* isolated Pd⁰–Pd⁰ atom pair, lowest electronic state found, head-on collision, vs. center-of-mass energy: scalar-relativistic Hartree-Fock (remark: not checked against measurements) distance of closest approach (at 1000 eV) 0.699 Å, distance of closest approach (at 3000 eV) 0.502 Å
* interstitial carbon near the 4H-SiC(11-20)/SiO₂ interface, in amorphous SiO₂, 2.2 Å from interface 1, coordinated by 1 O and 1 Si in charge state +2 and by 1 O and 2 Si in charge state -2: HSE06 hybrid DFT (remark: one site in one model; this method missed its lab check) isotropic O-17 hyperfine coupling of the atom with the most spin (charge state +1) -28.6 MHz
* gaseous PhCN, name: benzonitrile: binary-encounter-Bethe (BEB) theory on Hartree-Fock orbitals with an ωB97M-V threshold (remark: not checked against measurements) electron-impact ionization rate coefficient (Maxwellian electrons, kT = 2 eV) 3.2e-16 m³/s, electron-impact ionization rate coefficient (Maxwellian electrons, kT = 3 eV) 2.6e-15 m³/s, electron-impact ionization rate coefficient (Maxwellian electrons, kT = 5 eV) 1.7e-14 m³/s, electron-impact ionization rate coefficient (Maxwellian electrons, kT = 10 eV) 9.2e-14 m³/s
* structural model 2 of SiO₂ on (001)-oriented Si, O atom (bonded to 2 Si at 1.60 to 1.74 Å with an angle of 120°; 2.3 Å from the defect's centre; 0.6 Å into the amorphous SiO2 from the interface) at interstitial H (charge -1; at the interface) in a stack: PBEsol ΔSCF on HSE06 geometries (remark: atoms' shifts narrowly missed their lab check; one small model of the interface) core-level O 1s binding-energy shift (relative to the same atom without the defect) -1.20 eV, initial-state part of the O 1s shift (relative to the same atom without the defect) -1.02 eV, final-state (screening) part of the O 1s shift (relative to the same atom without the defect) -0.18 eV